orthorhombic CuAu5In2 in Pmm2, (010) plane strained biaxially by +2% / DFT (r2SCAN) / maximum first-shell bond length around indium: 3.083 Å / (010) out-of-plane strain: -3.133 %
orthorhombic AuIn2 in Pnma, (100) plane strained biaxially by -1.6% / DFT (r2SCAN) / maximum first-shell bond length around indium: 3.697 Å / (100) out-of-plane strain: 2.208 %
Ag13In3 in Amm2, -1% uniaxial strain along [100] / DFT (r2SCAN) / maximum first-shell bond length around indium: 3.119 Å / average transverse strain: 0.445 %
In2O3 in C2/m, -3% biaxial strain in the (001) plane / DFT (r2SCAN) / maximum first-shell bond length around indium: 2.415 Å / (001) out-of-plane strain: 2.664 %
Rh2Al3In3 in Pmc21, at 2 GPa / DFT (r2SCAN) / maximum first-shell bond length around indium: 3.426 Å / relative change in volume ΔV/V_0: -1.863 %
orthorhombic In3Al2N4As in Imm2, (001) plane strained biaxially by -0.8% / DFT (r2SCAN) / maximum first-shell bond length around indium: 2.200 Å / (001) out-of-plane strain: 0.995 %
InGaB2As4 in P1, -0.75% biaxial strain in the (001) plane / DFT (r2SCAN) / maximum first-shell bond length around indium: 2.538 Å / (001) out-of-plane strain: 0.620 %
PdCoNiAuIn6 in Pm, +3% biaxial strain in the (001) plane / DFT (r2SCAN) / maximum first-shell bond length around indium: 3.442 Å / (001) out-of-plane strain: -2.456 %
monoclinic In6S7 in P2_1/m, +1.6% strain applied along the [010] axis / DFT (r2SCAN) / maximum first-shell bond length around indium: 3.112 Å / average transverse strain: -0.479 %
InGaBi2 in C2/m, +0.8% biaxial strain in the (001) plane / DFT (r2SCAN) / maximum first-shell bond length around indium: 3.876 Å / (001) out-of-plane strain: -0.695 %
In3GaS4 in Cm, -2% biaxial strain in the (100) plane / r2SCAN+D3(BJ) / maximum first-shell bond length around indium: 2.762 Å / (100) out-of-plane strain: 1.297 %
orthorhombic ordered In0.5Al0.5P0.25As0.75 in Cmmm, under an applied pressure of 4 GPa / DFT (r2SCAN) / maximum first-shell bond length around indium: 2.711 Å / relative change in volume ΔV/V_0: -4.221 %
monoclinic In5AlP6 in Pm, (010) plane strained biaxially by +2.25% / hybrid DFT (HSE06) / maximum first-shell bond length around indium: 2.634 Å / (010) out-of-plane strain: -1.361 %
monoclinic InSb3S2Te4 in Pm, (001) plane strained biaxially by +1% / HSE06+D3 / maximum first-shell bond length around indium: 3.548 Å / (001) out-of-plane strain: -1.130 %
monoclinic BaIn2O4 in P2_1/m, (100) plane strained biaxially by +1.6% / DFT (r2SCAN) / maximum first-shell bond length around indium: 2.272 Å / (100) out-of-plane strain: -1.042 %
orthorhombic CaAuIn in Pnma / DFT (r2SCAN) / maximum first-shell bond length around indium: 2.892 Å